Task: estimate the rev-vdW-DF2//r2SCAN+rVV10 result for hexamethyldisilazane adsorbed on OH-terminated amorphous SiO2 (4.1 OH nm⁻²) (1.45 nm² supercell) (remark: not checked against measurements; one patch of a glass that a learned potential made; the reference surface relaxed to a lower form; the slab has a lower form).
Answer: non-dissociative adsorption energy (negative if bound) -1.08 eV

Q: What does r2SCAN+rVV10 give for a reconstruction of the clean β-phase Ga2O3 (010) face, after HCl adsorption (2.9 molecules nm⁻²) (1.37 nm² surface cell)?
A: The back-bond scission count per cell is 0.0.

Task: estimate the r2SCAN ΔSCF result for the nitrogen-indium pair (NO–InZn) in ZnO (charge 0, atom: In with 1 N at 2.04 Å and 3 O at 2.09 Å, part of the defect) (remark: such values missed their lab check, which had only other elements).
Answer: In 3d core-level shift with respect to In_Zn in the +1 charge state -1.02 eV, initial-state In 3d binding-energy shift with respect to the In_Zn defect with charge +1 -0.89 eV and final-state contribution to the In 3d core-level shift relative to In on the Zn site in charge state +1 -0.13 eV

Task: estimate the transition-state theory on r2SCAN+rVV10 result for the reaction Hf(NMe2)4 → C8H23HfN4* + H* (by C-H scission; Hf(NMe2)4 = tetrakis(dimethylamido)hafnium) at a full inhibitor layer of (diethylamino)trimethylsilane (bound by SiMe3(NEt2) → SiC7H18N* + ½ H2; 2.0 per nm²) on clean tungsten (110) surface (1.48 nm² supercell, gas pressure 10 Pa) (remark: not checked against measurements; an unconfirmed saddle; the inhibitors move aside, over an unknown barrier; with estimated vibrations).
Answer: activation energy of the reaction from the adsorbed state, from the local Arrhenius slope at 250 °C 1.29 eV, log10 of the prefactor of the reaction from the adsorbed state in s⁻¹ at 250 °C 8.5, log10 of the forward rate constant from the adsorbed state (s⁻¹) at 250 °C -4.0, decadic logarithm of the reverse reaction rate constant, k in s⁻¹, at 250 °C 5.1 and log10 of the reaction probability per surface collision at 250 °C -16.0

Q: What does ωB97M-V//ωB97X-D3(BJ) give for the gas-phase dissociative electron attachment e⁻ + RhH(CO) → Rh(CO)⁻ + H (remark: not checked against measurements; unsure, as CCSD(T) disagrees)?
A: The thermodynamic threshold energy at 0 K is 1.79 eV.

Q: What does optB88-vdW//r2SCAN+rVV10 give for the reaction Si-H* + SiMe3(NMe2) → Si-SiMe3* + HNMe2 (SiMe3(NMe2) = (dimethylamino)trimethylsilane) on OH/H-terminated Si(100)-(2×1) (one of each per dimer, all OH on the same side of the dimer row) (1.18 nm² supercell) (remark: r2SCAN+rVV10 missed its lab check on barriers)?
A: The activation barrier from the adsorbed state is 1.53 eV and the transition-state energy referenced to the reactants at infinite separation is 0.57 eV.

Task: estimate the RPBE + Boltzmann transport result for D023 ZrAl3 (tetragonal D0₂₃ phase, Pearson symbol tI16) (remark: the same calculation in r2SCAN missed its lab check).
Answer: electrical resistivity due to phonon scattering at 373 K, current along a 11.9 μΩ-cm, ρ_ph along the c axis at 373 K 24.3 μΩ-cm and average electrical resistivity over crystal directions at 373 K, phonon scattering only 14.4 μΩ-cm

Task: estimate the RPBE result for a Si DB (SiO2≡Si•) near the SiO2/strained Si0.75Ge0.25(110) interface (Si0.75Ge0.25 lattice-matched to Si) (1.4 Å into the amorphous SiO2 from interface 1, total charge 0, reaction: Si• + H2O → Si-OH + H) (remark: one path at one site in one model; the released atom ends up bonded, not free; an end point may not be fully relaxed; more than one step, with one saddle converged; not checked against measurements).
Answer: reverse activation energy 0.99 eV